First-principles data

rev-vdW-DF2 predicts that SiH₃ adsorbed on the Ru(0001) surface with 1.9 preadsorbed acetylacetonate ligands per nm² (1.59 nm² cell, acac: acetylacetonate) (remark: a bond is so stretched that an adsorbate may be little more than its pieces) has a net Bader charge on the adsorbate of 0.15 e, a work function change on adsorption of -0.13 eV and a highest harmonic wavenumber of the adsorbate of 2085 cm-1.

r²SCAN+rVV10 gives Si(nPr)(OMe)3 adsorbed on amorphous SiO2 with 4.1 OH per nm² (molecular adsorbate, areal density 0.69 nm⁻²) (remark: one small patch, and a learned potential made the glass; the surface is metastable, as it has a lower form) a net Bader charge on the adsorbate of 0.08 e and a vacuum level shift on adsorption of -0.29 eV.